Computed values

- F<sub>12</sub>Pb<sub>4</sub>Rb<sub>3</sub> (Im-3, No. 204): r2SCAN meta-GGA fluorine electric field gradient (V<sub>zz</sub>) 7.33 ×10²¹ V/m², (V<sub>xx</sub> − V<sub>yy</sub>)/V<sub>zz</sub> at the F site 0.04
- KNiAsO4 (R-3): r2SCAN+U pressure coefficient of the band gap dE_g/dP 31.5 meV/GPa, theoretical hydrostatic deformation potential of the gap (dE_g/dlnV) -2.17 eV, theoretical V(∂E<sub>g</sub>^dir/∂V) -2.15 eV, logarithmic derivative of the magnetic moment with respect to volume 0.00, B 68.8 GPa